Calculations on MgSc2C2 (space group P-3m1) with DFT-PBE yield a formation energy of -0.17 eV per atom. Calculations on TaNO (space group C2/m) with DFT (LDA) (remark: doubtful: it includes the strain energy of another functional's geometry) yield a formation energy of -2.41 eV per atom. With DFT-PBE, we obtain for a two-dimensional (2D) nanosheet of molybdenum ditelluride (MoTe2) a formation energy of -0.20 eV per atom. With SevenNet-0 (machine-learned potential), we obtain for HfN3NbZr (space group P3m1, #156) a formation energy of -1.49 eV per atom. Calculations on CaC2-type lanthanum dicarbide with vdW-DF-cx (remark: doubtful: it includes the strain energy of another functional's geometry) yield a formation energy of -0.14 eV per atom. As measured, it has a formation enthalpy of -17 kcal/mol (298 K). With DFT-PBE, we obtain for BGeNi2Pr (space group Cmcm, #63) a formation energy of -0.41 eV per atom. Calculations on CuIr (space group Cmmm, #65) with DFT (LDA) (remark: doubtful: it includes the strain energy of another functional's geometry) yield a formation energy of 0.25 eV per atom. With DFT (LDA), we obtain for CdSb2Si (space group R3m, #160) a formation energy of 0.21 eV per atom. With AM05, we obtain for ordered Mg0.75Zn0.25Se (space group P-43m, #215) a formation energy of -1.05 eV per atom. With MACE-MPA-0 (machine-learned potential), we obtain for B3InN4 (space group P-6m2, #187) (remark: doubtful: it includes the strain energy of another functional's geometry) a formation energy of 0.95 eV per atom. With DFT-r2SCAN, we obtain for Hf2O6PbSr (space group I-42m, #121) (remark: doubtful: it includes the strain energy of another functional's geometry) a formation energy of -3.31 eV per atom. With vdW-DF-C09, we obtain for N3RuTaZr (space group P-6, #174) (remark: doubtful: it includes the strain energy of another functional's geometry) a formation energy of -0.94 eV per atom. Calculations on CaZrAg2Pb2 (space group P-62m) with PET-MAD-S 1.6 (machine-learned potential) yield a formation energy of -0.27 eV per atom. Calculations on CrTiWN3 (space group P3m1) with DFT-PBEsol (remark: doubtful) yield a formation energy of -0.81 eV per atom. Calculations on Al2PAs (space group P-4m2) with DFT-r2SCAN yield a formation energy of -0.68 eV per atom. With PBE+D3(BJ), we obtain for Al4Sb3As (space group P-43m) (remark: doubtful: it includes the strain energy of another functional's geometry) a formation energy of -0.14 eV per atom.